Simulation summary

HSE run on K2NaSbCl6 in P2_1/c, monoclinic finished: theoretical least direct gap = 4.27 eV, theoretical band gap with spin-orbit coupling = 4.01 eV, theoretical least direct gap with spin-orbit coupling = 4.09 eV
r²SCAN run on ScMn2Pd9 in P4/mmm, tetragonal finished: elastic constant (C11) = 205 GPa, elastic constant (C12) = 136 GPa, elastic constant (C13) = 139 GPa, elastic constant (C33) = 205 GPa, elastic constant (C44) = 85.7 GPa, elastic constant (C66) = 82.9 GPa
r²SCAN run on SrPd2GeSi in P4/nmm finished: quadrupole coupling size (Ge) = 51.4 MHz, highest NQR line (Ge) = 8.57 MHz, field gradient Vzz (Si) = -0.69 ×10²¹ V/m², field gradient's asymmetry (Si) = 0.00
r²SCAN run on Ba3HfTa4O15 in Pc, monoclinic finished: field gradient Vzz (Hf) = -27.0 ×10²¹ V/m², field gradient's asymmetry (Hf) = 0.73, quadrupole coupling size (Hf) = 2198 MHz, highest NQR line (Hf) = 444 MHz
r²SCAN+rVV10 run on RbAgPuS3 in P2_1/m, monoclinic finished: electron mass (along [101]) = 2.8 m_e, electron mass (along b) = 6.7 m_e
r²SCAN run on Heusler ScCu2Al finished: reflectance (450 nm) = 35 %, reflectance (550 nm) = 50 %, reflectance (633 nm) = 58 %, reflectance (650 nm) = 59 %
r²SCAN run on YTa7O19 in P-6c2 finished: electron effective mass = 3.00 electron masses
HSE run on CsAgCu2Se2 in C2/m finished: theoretical band gap = 2.59 eV
r²SCAN run on ScZr2Ni9 in P4/mmm, tetragonal finished: shear modulus = 86.7 GPa, Young's modulus = 224 GPa, Poisson ratio = 0.29, density = 8.27 g/cm³, hydrostatic bulk modulus = 178 GPa, universal anisotropy index = 0.32
r²SCAN+U shifted to the HSE06 gap run on BaLa2Fe2O7 in I4/mmm, tetragonal finished: refractive index at 589 nm (across c) = 2.24, refractive index at 589 nm (along c) = 2.27
r²SCAN run on K3Sb7O9S3 in P6_3, hexagonal finished: electrons per atom (filled shells, O 2p) = 5.0, band centre from the valence band top (filled shells, O 2p) = -4.06 eV, electrons per atom (filled shells, S 3p) = 4.8, band centre from the valence band top (filled shells, S 3p) = -1.70 eV
r²SCAN run on TiAuGa in P6_3/mmc, hexagonal finished: unscreened plasma energy of free electrons = 3.03 eV, lowest plasmon = 13.59 eV, sunlight absorbed by an opaque piece = 47 %, daylight through a 10 nm film = 22 %, mean interband ε2 from 800 to 2500 nm = 29
r²SCAN+U run on CaFe3(CO3)4 in R3, rhombohedral finished: volume = 10.6 Å³ per atom
r²SCAN run on LiCe2CuO2Te2 in P-4m2, tetragonal finished: magnetic moment = 0.00 μB per atom
HSE run on Na6ZnBr8 in Fm-3m, cubic finished: theoretical least direct gap = 4.75 eV, theoretical band gap with spin-orbit coupling = 4.66 eV
r²SCAN run on NiPdGa in Pnma, orthorhombic finished: shear modulus = 48.9 GPa, Young's modulus = 134 GPa, Poisson ratio = 0.37, density = 9.91 g/cm³, hydrostatic bulk modulus = 169 GPa, universal anisotropy index = 0.73
r²SCAN run on Pd(BF4)F in P4/n finished: mean spins with what they induce (Pd) = 2 μB
r²SCAN run on Ra2PmSbO6 in Fm-3m, cubic finished: electron density of states mass = 0.34 m_e, effective density of conduction states at 300 K = 5.1e+18 per cm³, distance to the next conduction band = 1.12 eV, hole mass = 2.7 m_e, hole density of states mass = 11 m_e, effective density of valence states at 300 K = 8.9e+20 per cm³
r²SCAN run on La2Mg2Al15 in R-3m finished: colour CIELAB (L*) = 91, colour CIELAB (a*) = -1, colour CIELAB (b*) = 3, colour CIELAB (C*) = 3
r²SCAN+rVV10 run on K3AlSe3 in P21/c finished: elastic constant (C46) = -2.9 GPa
r²SCAN run on YIr2Si in I4_1/amd, tetragonal finished: plasma frequency = 2.51 eV, rms Fermi velocity = 3.64 ×10⁵ m/s, resistivity times mean free path = 29.5 ×10⁻¹⁶ Ω m², lowest plasma frequency = 2.13 eV, highest plasma frequency = 2.68 eV, resistivity times mean free path along best axis = 26.3 ×10⁻¹⁶ Ω m²
r²SCAN run on LaPd3Ga in Imma, orthorhombic finished: interband ε2 (0.5 eV) = 71, interband ε2 (0.75 eV) = 52, interband ε2 (1 eV) = 30, interband ε2 (1.25 eV) = 25, interband ε2 (1.5 eV) = 22, interband ε2 (2 eV) = 19
r²SCAN run on SrSi6N8 in Imm2, orthorhombic finished: field gradient Vzz (Sr) = 6.22 ×10²¹ V/m², field gradient's asymmetry (Sr) = 0.64, quadrupole coupling size (Sr) = 45.9 MHz, highest NQR line (Sr) = 7.38 MHz
r²SCAN+rVV10 run on C14H20O2S in P1, triclinic finished: electron density of states mass = 6.9 m_e, effective density of conduction states at 300 K = 4.5e+20 per cm³, distance to the next conduction band = 0.23 eV, hole mass = 6.1 m_e, hole density of states mass = 7.4 m_e, effective density of valence states at 300 K = 5.1e+20 per cm³
r²SCAN+rVV10 shifted to the HSE06 gap run on SbXeF7 in P2_1/c, monoclinic finished: refractive index at long wavelengths = 1.54, electronic permittivity = 2.38, refractive index at 589 nm = 1.56, birefringence at long wavelengths = 0.198, birefringence at 589 nm = 0.215, Abbe number = 43
r²SCAN+U run on CaLaCrSnO6 in Pc, monoclinic finished: electron density of states mass = 1.1 m_e, effective density of conduction states at 300 K = 3e+19 per cm³, distance to the next conduction band of its spin = 0.00 eV, distance to the conduction bottom of the other spin = 0.64 eV, hole mass = 3.1 m_e, hole density of states mass = 3.1 m_e
r²SCAN run on SrMgPH in R-3m finished: electron effective mass = 1.20 electron masses
r²SCAN shifted to the HSE06 gap run on Ba2PN3 in Cmce, orthorhombic finished: refractive index at 589 nm (along a) = 2.35, refractive index at 589 nm (along b) = 2.40, refractive index at 589 nm (along c) = 2.44
r²SCAN run on Ti2V3Cr in R-3m, rhombohedral finished: unscreened plasma energy of free electrons = 3.27 eV, least unscreened plasma energy over polarisations = 3.20 eV, lowest plasmon = 10.17 eV, plasmonic quality −ε1/ε2 at 633 nm = 0.04, sunlight absorbed by an opaque piece = 38 %, daylight through a 10 nm film = 14 %
r²SCAN run on Ba2AgZn2 in C2/m, monoclinic finished: elastic constant (C11) = 35.3 GPa, elastic constant (C12) = 21.3 GPa, elastic constant (C13) = 16.7 GPa, elastic constant (C22) = 33.9 GPa, elastic constant (C23) = 26.2 GPa, elastic constant (C33) = 38.4 GPa
r²SCAN run on Ni5Cu in P4/mmm, tetragonal finished: field gradient Vzz (Cu) = -0.16 ×10²¹ V/m², field gradient's asymmetry (Cu) = 0.00, quadrupole coupling size (Cu) = 0.846 MHz, highest NQR line (Cu) = 0.423 MHz
r²SCAN run on Sc2NiPtSb2 in Pm, monoclinic finished: mean Bader charge (Sc) = 1.60 e, mean Bader charge (Ni) = -0.83 e, mean Bader charge (Pt) = -1.58 e, mean Bader charge (Sb) = -0.39 e